First-principles data

optB88-vdW predicts that Ta₄NbW (C2/m) (remark: doubtful: it includes the strain energy of another functional's geometry) has a Ta₅W–Nb₅W mixing energy (C2/m endmembers as reference) of -7.260 meV atom⁻¹.